formula, symmetry, method, result
TiRuS3, R-3, r²SCAN+rVV10, density 4.95 g/cc; energy relative to competing phases 25 meV per atom; cohesion energy 5.31 eV/atom
LaCd2, P6/mmm, r2SCAN, density 7.53 g/cc; energy relative to competing phases -41 meV per atom; cohesion energy 2.44 eV/atom; electronic DOS g(EF) 0.69 per eV per atom